Computed values

HSE06 gives a neutral vacant selenium site (Va$_{\mathrm{Se}}$) (site 4 of 4) in ordered Sn$_{0.375}$Ge$_{0.625}$Se$_{0.625}$Te$_{0.375}$ in Cm (32-atom supercell, elemental reference states) (remark: doubtful: it includes the strain energy of another functional's geometry) a ΔE$_{f}$ of 2.26 eV.